| formula | case | method | remark | result |
|---|---|---|---|---|
| first transition state of Si-N bond cleavage by the F⁻ ion in Si(OH)3-NHSiH3, a SiN_x cluster model, in aqueous solution | 4 further explicit waters, etchant at 1 mol/L, associative path; at this point: Si-F forms | ωB97M-V/SMD//B3LYP-D4 | - | WBI(Si–N_leaving) 0.77; IAO atomic charge at the Si centre 1.85 e; q_IAO(leaving N) -1.19 e; forming-bond Si–F Wiberg index 0.22 |
| bare Ta(110) | surface Ta atom (bonded to 10 Ta, and to O and C of the adsorbate; 0.1 Å above the adsorbate-free surface's top heavy atom; one of 4 alike) beside intact adsorbed Mo(CO)6, coverage 0.81 per nm² | r2SCAN on r2SCAN+rVV10 geometries | - | ground-state Bader charge of Ta 0.31 e; atoms-in-molecules (AIM) charge on Ta with the core vacancy present and its charge counted -0.39 e |
| amorphous oxide with a metal composition of In:Ga:Zn = 2:1:1 | O atom (bonded to 2 In and 1 Ga; to 2 In, 1 Ga and 1 Zn without the defect; 2.45 Å from the defect) at an O vacancy (charge +2; the missing O was bonded to 1 In, 2 Ga and 1 Zn; nearest metals Ga at 2.1 Å, Ga at 2.3 Å, In at 2.7 Å, Ga at 3.0 Å and Zn at 3.0 Å) | LAK on r2SCAN geometries | such values missed their lab check; a learned potential made the glass; includes a lasting rearrangement of the glass | ¹⁷O quadrupole coupling constant (C_Q) 4.85 MHz |
| S diffusion along the fcc Ir Σ3[1-10](111) STGB | - | GGA-PBEsol | the same calculation in r2SCAN missed its lab check | total activation energy for diffusion along [1-10] 3.06 eV; total activation energy for diffusion along [11-2] 3.06 eV |